Simulation summary

| formula | system | method | remark | result |
|---|---|---|---|---|
| a-SiO2 with 4.1 F/nm² | HfCl4 adsorbed, at a gas pressure of 10 Pa, in a 1.45 nm² simulation cell | transition-state theory on HSE06-D3(BJ)//r2SCAN+rVV10 | not checked against measurements; one patch of a glass that a learned potential made; the slab has a lower form | log10 of the equilibrium fractional coverage by the intact molecule, ignoring reactions (250 °C) -6.2 |
| clean RuAl(110) slab | reacted SiMe3(NHSiMe3) (split into C5H16NSi2 (on Ru) and CH3 (on Ru)), 1.00 nm⁻² coverage | r2SCAN on r2SCAN+rVV10 geometries | other products may be lower | work function with the adsorbate 3.80 eV |
| bare Ru(0001) | reaction Ru(tmm)(CO)3 → C7H5O3Ru* + H* (by C-H scission; Ru(tmm)(CO)3 = tricarbonyl(trimethylenemethane)ruthenium) at a full inhibitor layer of 3-hexyne (bound by hexyne → C6H9* + ½ H2; 3.2 per nm²), 1.57 nm² cell | optB88-vdW//r2SCAN+rVV10 | not checked against measurements; the inhibitors move aside, over an unknown barrier | transition-state energy (relative to the separated reactants) 1.60 eV; activation barrier (from the adsorbed state) 2.13 eV; shift of the transition-state energy by the inhibitor (inhibited less uninhibited surface, each at its best site) 4.33 eV; reaction energy (from the separated reactants to the adsorbed products) 0.72 eV |
| rhombohedral lanthanum aluminum oxide | interstitial copper atom (Cu_i), minimum-energy geometry along the jump path | DFT (r2SCAN) | rough, as the host's stress is far from linear; a rival form or path lies close; not checked against measurements | lowest principal value of the elastic dipole (positive if it expands the crystal) (charge +1, Fermi level at the valence band top) 13.4 eV; middle principal value of the elastic dipole (positive if it expands the crystal) (charge +1, Fermi level at the valence band top) 14.9 eV; highest principal value of the elastic dipole (positive if it expands the crystal) (charge +1, Fermi level at the valence band top) 27.3 eV |